Calculated properties

a-SiO2 with a surface OH coverage of 4.1 per nm², reaction O-H* + HfCp(NMe2)3 → O-Hf(C5H5)(NMe2)2* + HNMe2 (HfCp(NMe2)3 = (cyclopentadienyl)tris(dimethylamido)hafnium) at a full inhibitor layer of 1,2,4-triazole (bound by triazole + OH* → C2H2N3* + H2O; 3.4 per nm²), less one molecule per cell,, in-plane cell area 1.45 nm², pressure of the gas 10 Pa by transition-state theory on HSE06-D3(BJ)//r²SCAN+rVV10 (remark: not checked against measurements; from a constrained structure, not a true saddle; one patch of a glass that a learned potential made; the slab has a lower form; with estimated vibrations) → Arrhenius activation energy for reaction from the adsorbed state (250 °C) 0.63 eV, log10 of the forward rate constant from the adsorbed state (s⁻¹) at 250 °C 4.1, log10(k_rev/s⁻¹) at 250 °C 1.1, log10 of the reaction probability per surface collision at 250 °C -6.6